{"compound": "W2MnB2 (tungsten manganese boride)", "space_group": "P4/mbm", "method": "r²SCAN+rVV10", "shear modulus [GPa]": 212, "modulus of elasticity [GPa]": 520}
{"compound": "BaBe(PO4)F", "space_group": "Cc", "method": "diffusion Monte Carlo on cohesion (with LDA's fixed nodes)", "DMC cohesive energy [eV atom⁻¹]": 5.79}
{"compound": "KCuHfS3 (potassium copper hafnium sulfide)", "space_group": "Cmcm", "method": "r²SCAN", "V/N [Å³ per atom]": 21.3}
{"compound": "La3InO6", "space_group": "Cmc21", "method": "HSE06", "computed lowest direct bandgap [eV]": 4.47, "crystal density [g/cm^3]": 6.37, "formation energy ΔE_cp relative to the most competing phases [meV atom⁻¹]": 21}
{"compound": "intermetallic YZnSn2", "space_group": "P4/nmm", "method": "r²SCAN", "bulk modulus K [GPa]": 67}
{"compound": "ordered ZnSe0.5S0.5", "space_group": "P-4m2", "method": "HSE06", "computed E_gap [eV]": 2.76}
{"compound": "zircon-type NbBO4", "expt.": "density 5.27 g/cm³ (zircon type, X-ray density)", "method": "r²SCAN", "crystal density [g/cm^3]": 5.23, "formation energy ΔE_cp relative to the most competing phases [meV atom⁻¹]": -46, "cohesive energy of the solid [eV atom⁻¹]": 6.76}
{"compound": "Ti2MnCu", "space_group": "Fm-3m", "method": "r²SCAN", "V/N [Å³ per atom]": 13.6}
{"compound": "Mn3Si2Se6", "space_group": "P-31c", "system": "transition: Curie", "method": "HSE06 fit to orders", "paramagnetic Curie temperature θ_p by energy-mapping analysis with HSE06 [K]": -189}
{"compound": "Ti2Si (titanium silicide)", "space_group": "P-62m", "method": "r²SCAN", "net spin moment [Bohr magnetons per atom]": 0.00}
{"compound": "ThPt", "space_group": "Cmcm", "method": "r²SCAN", "enthalpy of formation [eV atom⁻¹]": -1.31}
{"compound": "BaCu2Te2 (barium copper telluride)", "space_group": "Pnma", "system": "light: sun, lifetime: 1, gap: G0W0, bands: semilocal", "method": "AMSET (on r²SCAN's bands)", "electron mobility in the cell [cm2/V·s]": 46.2, "μ_h in the photovoltaic cell [cm2/V·s]": 63.7}
{"compound": "HfV2O6 (hafnium vanadium oxide)", "space_group": "C2/m", "method": "r²SCAN+U", "enthalpy of formation [eV atom⁻¹]": -2.89}
{"compound": "ScGa(BO3)2", "space_group": "R-3", "method": "HSE06", "B (HSE06) [GPa]": 192.9, "modulus of rigidity from HSE06 [GPa]": 100, "Young's modulus calculated with HSE06 [GPa]": 256}
{"compound": "BaGa2SiS6(010) surface", "space_group": "P1", "method": "r²SCAN", "surface formation energy [J/m2]": 0.41}
{"compound": "Ba8As5H", "space_group": "C2", "method": "HSE06", "computed lowest direct bandgap [eV]": 1.89}
{"compound": "CaLa2SnN", "space_group": "P4/mmm", "method": "r²SCAN", "crystal density [g/cm^3]": 5.83, "formation energy ΔE_cp relative to the most competing phases [meV atom⁻¹]": 10, "cohesive energy of the solid [eV atom⁻¹]": 4.74, "electronic density of states at the Fermi level N(E_F) [per eV per atom]": 0.44}
{"compound": "Al2CS", "space_group": "I-42d", "method": "diffusion Monte Carlo on cohesion (with LDA's fixed nodes)", "DMC cohesive energy [eV atom⁻¹]": 5.16}
{"compound": "MgAl2SiN4", "space_group": "I-42m", "method": "HSE06", "computed E_gap [eV]": 4.49}
{"compound": "Na2MgSiO4", "space_group": "Pc", "method": "r²SCAN", "enthalpy of formation [eV atom⁻¹]": -2.67}
{"compound": "intermetallic LaIr2Ga3(010) surface", "space_group": "Cmcm", "method": "r²SCAN", "electron work function [eV]": 3.76}
{"compound": "ordered Hf0.25Ti0.75N", "space_group": "Cmmm", "method": "r²SCAN", "bulk modulus K [GPa]": 285}
{"compound": "CrZr2S4 (chromium zirconium sulfide)", "space_group": "C2/m", "method": "r²SCAN", "net spin moment [Bohr magnetons per atom]": 0.00}
{"compound": "C2H6SeSCl2", "space_group": "Cm", "method": "r²SCAN+rVV10", "enthalpy of formation [eV atom⁻¹]": -0.26}
{"compound": "Rb2HgSnS4 (rubidium mercury tin sulfide)", "space_group": "C2", "method": "r²SCAN+rVV10", "crystal density [g/cm^3]": 4.43, "formation energy ΔE_cp relative to the most competing phases [meV atom⁻¹]": 2, "cohesive energy of the solid [eV atom⁻¹]": 3.15}
{"compound": "Sr2CuNiN2 (strontium copper nickel nitride)", "space_group": "P21/m", "method": "r²SCAN", "maximum on-site magnetic moment [Bohr magnetons]": 0.52, "magnetization [T]": 0.00, "ferromagnetic stabilization energy relative to the lowest competing magnetic order [meV per magnetic atom]": -31}
{"compound": "Ba2Sc2O5", "space_group": "Ima2", "method": "r²SCAN+rVV10", "enthalpy of formation [eV atom⁻¹]": -3.47}
{"compound": "AgAl3As2Se2", "space_group": "P-4m2", "method": "G₀W₀@HSE06", "min. E_g^dir (G0W0, HSE06 start) [eV]": 2.61, "E_g^dir − E_g (HSE06+G0W0) [eV]": 0.00}
{"compound": "Sc5Ni2Bi", "space_group": "I4/mcm", "method": "r²SCAN", "V/N [Å³ per atom]": 20.7}
{"compound": "merwinite (tricalcium magnesium disilicate)", "method": "diffusion Monte Carlo on cohesion (with LDA's fixed nodes, against r²SCAN)", "DMC correction to E_coh [eV atom⁻¹]": -0.02}
{"compound": "BaAl4S7 (barium aluminum sulfide)", "space_group": "Pmn21", "system": "(011) surface", "method": "r²SCAN", "remark": "may be polar", "surface formation energy [J/m2]": 0.63}
{"compound": "ordered Hf0.5Ti2.5N2(11-2) surface", "space_group": "C2/m", "method": "r²SCAN", "surface formation energy [J/m2]": 1.74}